First-principles data

Task: estimate the rev-vdW-DF2 result for the band of the O-H stretch of hydrogen-bonded OH bonded to Si (mixed with the O-H stretch of hydrogen-bonded OH bonded to Hf and Si; one mode per cell) at the reacting site after the step O-HfI3* + H2O → O-HfI2(OH)* + HI (earlier: HfI4 binds at O-H and loses I as HI) on (101)-oriented alpha-cristobalite SiO$_2$ with 4.9 Q3 Si-OH surface sites per nm² (1.6 nm² per periodic cell) (remark: not checked against measurements; the product may have lower forms).
Answer: infrared band strength per cell for out-of-plane polarisation 40 km/mol